First-principles data

| Crystal | Space group | Method | Remark | Energy of mixing from Sc4Ti3O12 and Sc4Zr3O12 in the R-3 structure [meV/atom] |
|---|---|---|---|---|
| O$_{12}$Sc$_{4}$TiZr$_{2}$ | R$\bar{3}$, rhombohedral | DFT-HSE06 | doubtful: it includes the strain energy of another functional's geometry | 23.31 |
| Sc4ZrTi2O12 | R-3 | optB88-vdW | doubtful: it includes the strain energy of another functional's geometry | -4.207 |